r²SCAN+rVV10 and r²SCAN predicts that TmRbS₂ (R-3m, rhombohedral) has a strongest Raman peak area as % of total spectral area of 85.